DFT results

We ran DFT-r2SCAN on β-Sr2SiO4 in P21/c and found that its percent a-axis strain at 1% volumetric strain is 0.40, its Δb/b (%) per 1% ΔV/V is 0.26 and its relative change in cell parameter c (%) for a relative volume change of 1% is 0.30.